According to r²SCAN, alpha-PbO2-type CaCl2 has a bulk modulus B of 32 GPa.